DFT results

According to LDA, triclinic BaZnP2O7 (P-1) has a static dielectric constant κ of 9.1. According to HSE06, monoclinic Bi2Mo2O9 (P21/c) has a static dielectric constant κ of 37.7. Measurements on it find a static permittivity of 38 (ceramic, at microwave frequency). According to HSE06, cubic SrCl2 has a static dielectric constant κ of 7.8. As measured, it has a static permittivity of 9.19 (298 K). At the HSE06 level, rock-salt YbS (Fm-3m) shows a static dielectric constant κ of 13.0. Measurements on YbS (Fm-3m) find a static permittivity of 9.6 (77 K).